DFT results

When tetrafluorogermane (#15) is calculated with r2SCAN+D3(BJ), the mean electron effective mass is 0.70 electron masses.
We ran HSE06 on Zr3NbAl2C2 (#156) (+1% biaxial strain in the (0001) plane) and found that its calculated band gap is 0.00 eV.
When HfTi3C2N2 (Pmmm) is calculated with PBEsol, the formation energy is -1.45 eV per atom.
We ran PBEsol on Ba3Ni2O5 (#71) and found that its calculated band gap is 0.00 eV.
When TaNb11 (Immm) is calculated with MACE-MPA-0 (machine-learned potential) (remark: without LO-TO splitting), the highest zone-center phonon frequency is 206 cm⁻¹.
We ran PBEsol on CdZn3O4 (#166) (-1% biaxial strain in the (0001) plane) (remark: doubtful: the gap is so narrow that the bands may be inverted) and found that its hole mass (harmonic mean over directions) is 0.799 m_e.
When OsFeNi4 (#47) is calculated with PBEsol, the net magnetic moment is 0.64 μB per atom.
When K4NiPdSe4 (#12) is calculated with r2SCAN, the formation energy is -1.01 eV per atom.
When Ta6MoW4Fe (Imm2) is calculated with PBEsol, the volume is 16.1 Å³ per atom.
We ran PET-OMat-S (machine-learned potential) on TaCoIrNi (#47) and found that its volume is 13.3 Å³ per atom.
When CuAl2Se4 (#166) is calculated with r2SCAN+rVV10, the calculated band gap is 0.00 eV.
We ran r2SCAN+rVV10 on Hf4TiSe8Te2 (#156) and found that its volume is 25.7 Å³ per atom.
We ran r2SCAN on Cd8S6TeSe (#6) (on the lattice of Hg8S6TeSe) and found that its hole mass (harmonic mean over directions) is 0.380 m_e and its median energy of the optical transitions is 5.557 eV.
We ran mBEEF on Ti8Ru3Cu5 (#99) and found that its density of states within about 0.4 eV of the Fermi level is 0.993 states/eV per atom.
We ran PBEsol on Cs2RbSbF6 (#225) and found that its calculated band gap is 3.86 eV.
When Cu2InSn (#38) is calculated with PBEsol, the bulk modulus is 89 GPa.